Calculated properties

Crystal & System & Theory & Remark & Result \\
\hline
Ni(111) (clean surface) & ordered monolayer of the phosphonic acid C18H39O3P (R-PO(OH)2 → RPO3* + H2, R = octadecyl), molecular coverage 3.85 nm⁻², 1 per periodic cell & rev-vdW-DF2 & this kind of calculation missed its lab check; such tilts were far too large & tilt of the tails from the surface normal 46 degrees \\
Si(100)-(2×1), with one OH and one H on each dimer, and every OH on the same side of the row & N atom (in a molecule with no bond to the surface; bonded to 2 H and C; accepting an H bond from O, donating an H bond to O) of intact adsorbed BuNH2, coverage 0.85 per nm² & r2SCAN ΔSCF on r2SCAN+rVV10 geometries & not checked against measurements; the surface is metastable, as it has a lower form & core-level N 1s binding-energy shift (relative to N bonded to 2 H and C in gaseous BuNH2) -1.11 eV; initial-state part of the N 1s shift (relative to N bonded to 2 H and C in gaseous BuNH2) 0.78 eV; final-state (screening) part of the N 1s shift (relative to N bonded to 2 H and C in gaseous BuNH2) -1.89 eV \\